First-principles data

CCSD(T)//ωB97X-D3(BJ) gives gaseous MoF (name: molybdenum monofluoride) (remark: not checked against measurements) an IP_vert of 8.05 eV, an adiabatic ionization potential of 8.01 eV and a vertical electron affinity EA_v of 0.93 eV. r2SCAN-D4//ωB97X-D3(BJ) gives gaseous Sb(OEt) (name: ethoxoantimony) (remark: not checked against measurements) an IP_vert of 7.77 eV, an adiabatic ionization potential of 7.59 eV, a vertical electron affinity EA_v of 0.98 eV, an adiabatic electron affinity of 1.11 eV and an anion vertical detachment energy of 1.16 eV. r2SCAN-D4//ωB97X-D3(BJ) predicts that gaseous HfO(OH) (name: hydroxooxohafnium) (remark: not checked against measurements) has an IP_vert of 7.44 eV, an adiabatic ionization potential of 7.31 eV, a vertical electron affinity EA_v of 1.27 eV, an adiabatic electron affinity of 1.29 eV and an anion vertical detachment energy of 1.38 eV. r2SCAN-D4//ωB97X-D3(BJ) predicts that gaseous Ni(CO)3(NCMe) (name: (acetonitrile)tricarbonylnickel) (remark: not checked against measurements; the double hybrid and the other functionals disagree) has an IP_vert of 7.79 eV, an adiabatic ionization potential of 7.57 eV and an adiabatic electron affinity (AEA) with the anion as a loose complex of fragments of 1.10 eV. PBE0-D3(BJ)//ωB97X-D3(BJ) gives gaseous ReBr2 (name: rhenium dibromide) (remark: not checked against measurements) an IP_vert of 8.97 eV, an adiabatic ionization potential of 8.62 eV, a vertical electron affinity EA_v of 2.09 eV, an adiabatic electron affinity of 2.09 eV and an anion vertical detachment energy of 2.12 eV. B2GP-PLYP-D3(BJ)//ωB97X-D3(BJ) gives gaseous Mo(PhEt)(CO)2 (name: dicarbonyl(ethylbenzene)molybdenum) (remark: not checked against measurements) an IP_vert of 7.12 eV, an adiabatic ionization potential of 6.93 eV, a vertical electron affinity EA_v of 1.05 eV, an adiabatic electron affinity of 1.31 eV and an anion vertical detachment energy of 1.47 eV. PBE0-D3(BJ)//ωB97X-D3(BJ) gives gaseous Mg(EtCp)2 (name: bis(ethylcyclopentadienyl)magnesium) (remark: not checked against measurements) an IP_vert of 7.48 eV and an adiabatic ionization potential of 7.38 eV. PBE0-D3(BJ)//ωB97X-D3(BJ) gives gaseous tfac (name: the neutral radical of the trifluoroacetylacetonato ligand) (remark: not checked against measurements) an IP_vert of 10.11 eV, an IE_ad (rearranged cation structure) of 8.91 eV, a vertical electron affinity EA_v of 3.12 eV and an anion vertical detachment energy of 3.66 eV. B2GP-PLYP-D3(BJ)//ωB97X-D3(BJ) predicts that gaseous SnBrI2 (name: bromodiiodotin) (remark: not checked against measurements) has an IP_vert of 8.39 eV, an adiabatic ionization potential of 7.82 eV and an adiabatic electron affinity of 3.92 eV. ωB97M-V//ωB97X-D3(BJ) predicts that gaseous RuS2 (name: ruthenium disulfide) (remark: not checked against measurements; the double hybrid and the other functionals disagree; a ground state's spin is unsure) has an IP_vert of 8.73 eV. ωB97M-V//ωB97X-D3(BJ) gives gaseous AuMe(PMe3) (name: methyl(trimethylphosphine)gold) (remark: not checked against measurements) an IP_vert of 8.11 eV and an adiabatic ionization potential of 7.72 eV. ωB97M-V//ωB97X-D3(BJ) gives gaseous CMe4 (name: neopentane) an IP_vert of 11.09 eV and an adiabatic ionization potential of 9.92 eV. B2GP-PLYP-D3(BJ)//ωB97X-D3(BJ) gives gaseous BMe(NH3) (name: ammine(methyl)boron) (remark: not checked against measurements) an IP_vert of 6.16 eV and an adiabatic ionization potential of 5.70 eV. B2GP-PLYP-D3(BJ)//ωB97X-D3(BJ) predicts that gaseous CBr2I2 (name: dibromodiiodomethane) has an IP_vert of 9.12 eV. B2GP-PLYP-D3(BJ)//ωB97X-D3(BJ) predicts that gaseous S(O)H2 (name: dihydridooxosulfur) has an IP_vert of 10.25 eV. ωB97M-V//ωB97X-D3(BJ) predicts that gaseous PH2(SiMe3) (name: (trimethylsilyl)phosphine) (remark: not checked against measurements) has an IP_vert of 9.11 eV and an adiabatic ionization potential of 8.29 eV. r2SCAN-D4//ωB97X-D3(BJ) predicts that gaseous MnH (name: manganese monohydride) (remark: not checked against measurements; a ground state's spin is unsure) has an IP_vert of 7.17 eV, an adiabatic ionization potential of 7.08 eV, a vertical electron affinity EA_v of 0.71 eV and an adiabatic electron affinity of 0.72 eV. ωB97M-V//ωB97X-D3(BJ) gives gaseous PEt3 (name: triethylphosphine) an IP_vert of 8.26 eV. PBE0-D3(BJ)//ωB97X-D3(BJ) gives gaseous BCl2(SMe) (name: dichloro(methanethiolato)borane) (remark: not checked against measurements) an IP_vert of 9.77 eV, an adiabatic ionization potential of 9.43 eV, an adiabatic electron affinity of 0.24 eV and an anion vertical detachment energy of 1.70 eV. r2SCAN-D4//ωB97X-D3(BJ) predicts that gaseous ClF4 (name: chlorine tetrafluoride) (remark: not checked against measurements) has an IP_vert of 12.44 eV, an adiabatic ionization potential of 11.31 eV, a vertical electron affinity EA_v of 3.41 eV, an adiabatic electron affinity of 5.09 eV and an anion vertical detachment energy of 6.08 eV. B2GP-PLYP-D3(BJ)//ωB97X-D3(BJ) predicts that gaseous Si(NEt2)(OMe)3 (name: (diethylamino)trimethoxysilane) (remark: not checked against measurements) has an IP_vert of 8.22 eV and an adiabatic ionization potential of 7.47 eV. PBE0-D3(BJ)//ωB97X-D3(BJ) predicts that gaseous Fe(CO)4(OH2) (name: aquatetracarbonyliron) (remark: not checked against measurements; the double hybrid and the other functionals disagree) has an IP_vert of 7.63 eV, an adiabatic ionization potential of 6.74 eV, a vertical electron affinity EA_v of 0.83 eV and an adiabatic electron affinity (AEA) with the anion as a loose complex of fragments of 2.20 eV. PBE0-D3(BJ)//ωB97X-D3(BJ) predicts that gaseous Ru(allyl) (name: (allyl)ruthenium) (remark: not checked against measurements) has an IP_vert of 6.57 eV and an adiabatic ionization potential of 6.49 eV. PBE0-D3(BJ)//ωB97X-D3(BJ) predicts that gaseous CS (name: carbon monosulfide) has an IP_vert of 11.33 eV and an adiabatic ionization potential of 11.28 eV.